First-principles data

amorphous-phase InGaZnO$_{4}$, In atom (bonded to 6 O; 3.71 Å from the defect) at interstitial H (charge -1; as H on metal; nearest metals Zn at 1.7 Å, In at 1.8 Å, Zn at 2.8 Å, In at 2.8 Å and Ga at 2.9 Å) by DFT-r2SCAN (remark: not checked against measurements; a learned potential made the glass; usually not the lowest form at this charge; without the cell's charged background, about 0.2 eV higher per unit of positive charge; with the core hole its sign may differ) -> initial-state contribution to the In 1s binding energy shift from the average over In atoms in the defect-free film 0.13 eV, initial-state chemical shift of the In 1s XPS binding energy from the same atom's defect-free value 0.08 eV